Computed values

HSE06 hybrid DFT gives H_i near the a-HfO2/a-In3GaZn2O8 interface (distance to interface 1 = 3.0 Å, in a-In3GaZn2O8, CN(O) = 1 at q = +1, CN(Hf) = 1 and CN(Zn) = 1 at q = -1) (remark: one site in one model; shallow levels aren't counted) a thermodynamically stable charge state for all Fermi levels in the gap of amorphous In3GaZn2O8 of 1 e.